1. Cd4MgTe5 [R3m]: r2SCAN lowest ω_opt(Γ) (< 0 if imaginary) 21.30 cm^-1, directionally averaged lattice thermal conductivity κ_L at 300 K 4.862 W/m·K, in-plane (⊥ c) lattice thermal conductivity at 300 K 5.319 W/m·K, direction-averaged lattice contribution to the thermal conductivity at 300 K with every element isotopically pure 4.950 W/m·K
2. Pt2CuGa intermetallic [#123]: PBEsol lowest ω_opt(Γ) (< 0 if imaginary) 85.41 cm^-1